DFT results

formula, space group, case, theory, ΔE (RPBE) relative to the lower-lying structure in the trial report [meV atom⁻¹]
L12 TiAl3, Pm-3m, compare: structure, RPBE against the same structure relaxed again, 34
Sr4Ta2O9, P-3c1, compare: structure, RPBE against the same structure relaxed again, 14